Calculated properties

Compound  Space group  Method  Remark  Enthalpy of mixing ΔH_mix from the P63/mmc end members SiO2 and GeO2 [meV per atom]
SiGeO4  P63mc  LDA  doubtful: it includes the strain energy of another functional's geometry  3.804